1. tetragonal Pd5LaCaP2 in P4/mmm, Ba substituting for Ca, 1 in 4: r2SCAN lattice constant a 4.254 Å, lattice constant c 8.796 Å, mean distance from the doped site to its 12 nearest neighbours 3.058 Å, change in volume per atom 2.090 %
2. triclinic Hf5SSe9 in P1, Te substituting for Se (site 7 of 9), 1 in 18: r²SCAN+D3(BJ) lattice constant a 3.751 Å, lattice constant b 6.235 Å, lattice constant c 16.29 Å, mean distance from the doped site to its 3 nearest neighbours 2.861 Å, change in volume per atom 1.532 %
3. monoclinic AgPt2B in P21/m, Pb substituting for Ag, 1 in 8: r2SCAN lattice constant a 2.897 Å, lattice constant b 5.591 Å, lattice constant c 7.115 Å, mean distance from the doped site to its 13 nearest neighbours 2.995 Å, change in volume per atom 2.001 %
4. fluorite-type Al2Au, Ir substituting for Al, 1 in 16: r2SCAN lattice constant a 6.008 Å, mean distance from the doped site to its 4 nearest neighbours 2.678 Å, change in volume per atom -0.185 %
5. CaPdBN in P4/nmm, Sr substituting for Ca, 1 in 16: r2SCAN lattice constant a 3.776 Å, lattice constant c 7.607 Å, mean distance from the doped site to its 5 nearest neighbours 2.686 Å, change in volume per atom 0.646 %
6. cubic Rh6Sc2B in Fm-3m: r2SCAN lattice constant a 7.965 Å
7. monoclinic NiIrZr2Ge4 in Pm: PBEsol lattice constant a 5.698 Å, lattice constant b 3.757 Å, lattice constant c 6.308 Å, density 8.902 g/cm³, mean distance to the nearest neighbour 2.500 Å, mean distance from Ir to its 6 nearest neighbours 2.491 Å
8. beta-FeSi2, Tl substituting for Si (site 1 of 2), 1 in 16: r2SCAN lattice constant a 10.04 Å, lattice constant b 7.797 Å, lattice constant c 7.849 Å, mean distance from the doped site to its 9 nearest neighbours 2.582 Å, change in volume per atom 4.825 %
9. SrMg5 in P6/mmm: r2SCAN lattice constant a 6.205 Å, lattice constant c 5.018 Å
10. CdHg2Zn2Te5 in P1, Sn substituting for Zn (site 2 of 2), 1 in 6: r2SCAN lattice constant a 4.590 Å, lattice constant b 4.590 Å, lattice constant c 18.51 Å, mean distance from the doped site to its 4 nearest neighbours 3.061 Å, change in volume per atom 2.626 %
11. tetragonal Al3Cu2Rh in P4/mmm: r2SCAN lattice constant a 3.015 Å, lattice constant c 8.617 Å
12. chalcopyrite SnZnAs2 in I-42d, Sc substituting for Zn, 25% Sc: r2SCAN lattice constant a 5.953 Å, lattice constant c 11.93 Å, mean distance from the doped site to its 4 nearest neighbours 2.625 Å, change in volume per atom 4.482 %
13. orthorhombic HfSr2S4 in Pbam: r2SCAN lattice constant a 7.339 Å, lattice constant b 11.94 Å, lattice constant c 3.992 Å
14. orthorhombic Sn2GeSi in I212121, Bi substituting for Sn (next to 2 Ge and 2 Sn), 1 in 16: r2SCAN lattice constant a 6.096 Å, lattice constant b 6.111 Å, lattice constant c 12.06 Å, mean distance from the doped site to its 4 nearest neighbours 2.862 Å, change in volume per atom 1.230 %
15. CsCl-type AlRu, Be substituting for Al, 3.7% Be: r2SCAN lattice constant a 2.976 Å, mean distance from the doped site to its 8 nearest neighbours 2.520 Å, change in volume per atom -0.659 %
16. tetragonal AuPdSrSi2 in I-4m2, Ge substituting for Si, 1 in 10: r2SCAN lattice constant a 4.391 Å, lattice constant c 9.995 Å, mean distance from the doped site to its 5 nearest neighbours 2.633 Å, change in volume per atom 0.861 %
17. Ba2Ir2BGe2 in C2/m: r2SCAN lattice constant a 11.87 Å, lattice constant b 4.328 Å, lattice constant c 7.863 Å
18. IrLa2Ca, (11-20) thin film, about 8 Å thick (on the ordered crystal's own axes): PBEsol lattice constant a 7.164 Å, lattice constant b 9.963 Å, mean distance to the nearest neighbour 2.982 Å, height between the outermost atoms 6.105 Å
19. hexagonal SnAl5Ba5 in P-6m2, Ga substituting for Al (4-fold site), 1 in 20: r2SCAN lattice constant a 6.093 Å, lattice constant c 11.19 Å, mean distance from the doped site to its 4 nearest neighbours 2.661 Å, change in volume per atom 0.455 %
20. monoclinic VTiO4 in P21/m, Br substituting for O (site 4 of 4), 1 in 16: PBEsol lattice constant a 5.938 Å, lattice constant b 3.750 Å, lattice constant c 8.618 Å, mean distance from the doped site to its 2 nearest neighbours 2.519 Å, change in volume per atom 0.531 %
21. orthorhombic ScGa5N6 in Pmm2: HSE06 lattice constant a 3.223 Å, lattice constant b 9.728 Å, lattice constant c 4.542 Å, density 5.570 g/cm³, mean distance to the nearest neighbour 1.959 Å, mean distance from Ga to its 4 nearest neighbours 1.958 Å
22. monoclinic NiMnAc2O6 in C2/m: r2SCAN lattice constant a 9.600 Å, lattice constant b 5.539 Å, lattice constant c 5.552 Å
23. tetragonal ZnRu2O6 in P42/mnm: r2SCAN lattice constant a 4.537 Å, lattice constant c 9.155 Å, density 6.407 g/cm³, mean distance to the nearest neighbour 1.919 Å, shortest distance between two atoms 1.890 Å
24. tetragonal PbPd2Sc2 in P4/mbm, Al substituting for Pb, 1 in 6: r2SCAN lattice constant a 7.595 Å, lattice constant c 3.340 Å, mean distance from the doped site to its 14 nearest neighbours 3.133 Å, change in volume per atom -1.235 %